Computed values

crystal	case	theory	remark	vertical charge transition level (charge +1 to 0) above the valence-band maximum of 4H-SiC [eV]	energy gained by relaxing the defect in charge state 0 from the geometry of charge state +1 [eV]	vertical charge transition level (charge 0 to +1) above the valence-band maximum of 4H-SiC [eV]	energy gained by relaxing the defect in charge state +1 from the geometry of charge state 0 [eV]	mass-weighted displacement ΔQ between charge states +1 and 0 [amu^½ Å]
C vacancy near the interface of SiO2 on 4H-SiC(11-20)	2.2 Å inside the 4H-SiC as measured from interface 2, site with 4 bonds to Si	hybrid DFT (HSE06)	one site in one model; the defect moves or rebonds away from this site; this method missed its lab check	2.28	0.63	1.03	0.63	2.0